| formula | functional | remark | real part of the refractive index at 633 nm |
|---|---|---|---|
| amorphous AlLaSiHfOx (Al:La:Si:Hf = 63:16:14:7) | r2SCAN with HSE06's shift | a learned potential made the glass | 1.775 |
| amorphous Si₀.₅₀₅N₀.₄₉₅:H (5 at.% H, mass density 2.860 g cm⁻³) | r2SCAN with HSE06's shift | a learned potential made the glass; this method failed a lab check: refractive index | 2.472 |
| amorphous zinc zirconium oxide (Zr/(Zn+Zr) = 0.23) | r2SCAN with HSE06's shift | a learned potential made the glass | 2.048 |
| amorphous SnInGaAlOx (Sn:In:Ga:Al = 57:20:14:9) | r2SCAN with HSE06's shift | a learned potential made the glass | 2.042 |
| amorphous SnMgGaInOx (Sn:Mg:Ga:In = 46:21:18:15) | r2SCAN with HSE06's shift | a learned potential made the glass | 1.974 |
| amorphous Sn49In29Al22 oxide | r2SCAN with HSE06's shift | a learned potential made the glass | 2.011 |
| amorphous Si₀.₅₃₈C₀.₂₅₃N₀.₂₀₉:H (9 at.% H, mass density 2.643 g cm⁻³) | r2SCAN with HSE06's shift | a learned potential made the glass; this method failed a lab check: refractive index | 2.674 |
| amorphous Si₇H₃ (mass density 1.919 g cm⁻³) | r2SCAN with HSE06's shift | a learned potential made the glass; this method failed a lab check: refractive index | 3.354 |